Simulation summary

We ran r2SCAN+rVV10 on RuCp2 adsorbed on bare NiSi(010), in the setting Pnma, whose b is the shortest axis (coverage 0.89 per nm², intact) (remark: the thin slab distorts; the surface is metastable, as it has a lower form; at best metastable, as a reacted form is lower in r2SCAN+rVV10) and found that its shortest nonbonded H···Ni distance between adsorbate H and surface Ni is 2.34 angstrom and its maximum adsorption-induced Ru–C bond length change is 0.021 angstrom.

When adsorbed CHF₃ on clean NiAl(110) (coverage 1.08 per nm², intact) is calculated with r2SCAN+rVV10, the shortest nonbonded H···Ni distance between adsorbate H and surface Ni is 2.99 angstrom, the maximum adsorption-induced C–F bond length change is 0.005 angstrom and the maximum adsorption-induced C–H bond length change is 0.002 angstrom.